Calculations on Mg$_2$SnGeP$_4$(0 1 0) surface [Pc, monoclinic] with r2SCAN+rVV10 yield a valence band maximum below the vacuum level of 5.65 eV.

Calculations on Ca2NF [I41/amd] with DD-RSH-CAM yield a calculated fundamental gap at the DD-RSH-CAM level of 3.59 eV.